[r2SCAN ΔSCF on r2SCAN+rVV10 geometries] Ru(0001)-(2×2) with 0.25 ML of O in hcp sites, Cl atom (bonded to Mo, and to Ru of the surface) of intact adsorbed MoOCl4, coverage 0.99 × 10¹⁴ cm⁻² (remark: its lab check passed, but had no case like this; at best metastable, as a reacted form is lower): Cl 2p3/2 binding energy (referenced to the Fermi level, calibrated to one measured line) = 197.89 eV
[HSE06 ΔSCF on r2SCAN+rVV10 geometries] amorphous Al2O3 with 7.2 OH per nm², Cl atom (in Cl3Hf; bonded to Hf; Cl-Hf 2.36 Å) of the adsorbed product of the step O-H* + HfCl4 → O-HfCl3* + HCl, coverage 0.90 per nm² (remark: its lab check passed, but had no case like this; one small patch, and a learned potential made the glass; the surface is metastable, as it has a lower form; the product may have lower forms): EB(Cl 2p3/2) (adsorbate-free surface E_vac = 0, calibrated to one experimental line) = 203.31 eV